Computed values

We ran PET-OMat-S (machine-learned potential) on AgAlCdS₄Zn [I4̄] and found that its arithmetic mean of the Voigt and Reuss shear moduli is 23.41 GPa, its Young's modulus (Voigt–Reuss–Hill average) is 62.44 GPa, its largest normal-mode wavenumber at the simulation cell's Brillouin-zone center is 412.2 cm-1, its formation energy referenced to the I4̄2m phases of AgZn₂AlS₄ and AgCd₂AlS₄ is -1.663 meV atom⁻¹, its Voigt-Reuss-Hill Poisson ratio ν_VRH is 0.333 and its aggregate compressional wave velocity VP is 4.776 km s⁻¹. When Au₃GaSr₂ [Pmm2] is calculated with PET-OMAD-S (machine-learned potential), the arithmetic mean of the Voigt and Reuss shear moduli is 20.04 GPa, the Young's modulus (Voigt–Reuss–Hill average) is 53.47 GPa, the Voigt-Reuss-Hill Poisson ratio ν_VRH is 0.334, the aggregate compressional wave velocity VP is 2.912 km s⁻¹, the transverse acoustic velocity vT in polycrystalline form is 1.453 km s⁻¹ and the Debye temperature ΘD from the average sound velocity is 167.4 K. We ran PET-OMat-S (machine-learned potential) on Ga₂LaMgNi₂ [P3̄m1] and found that its arithmetic mean of the Voigt and Reuss shear moduli is 36.25 GPa, its Young's modulus (Voigt–Reuss–Hill average) is 94.57 GPa, its elastic stiffness constant C11 is 146.9 GPa, its elastic stiffness constant C12 is 54.28 GPa, its elastic stiffness constant C13 is 52.10 GPa and its elastic stiffness constant C33 is 118.2 GPa. We ran PET-OMat-S (machine-learned potential) on InRu₂Y₃ [P4/mmm] and found that its arithmetic mean of the Voigt and Reuss shear moduli is 38.38 GPa, its Young's modulus (Voigt–Reuss–Hill average) is 99.72 GPa, its elastic stiffness constant C11 is 155.7 GPa, its elastic stiffness constant C12 is 58.77 GPa, its elastic stiffness constant C13 is 49.83 GPa and its elastic stiffness constant C33 is 123.0 GPa.